Simulation summary

| compound | symmetry | method | length of lattice vector a [Å] | b lattice parameter [Å] | cell length c [Å] | density ρ [g/cm3] | average nearest-neighbor distance ⟨dNN⟩ [Å] | Al–neighbour distance averaged over the 4 closest atoms [Å] |
|---|---|---|---|---|---|---|---|---|
| In4AlP3Sb2 | No. 44 | hybrid DFT (HSE06) | 4.281 | 4.308 | 30.36 | 4.879 | 2.600 | 2.553 |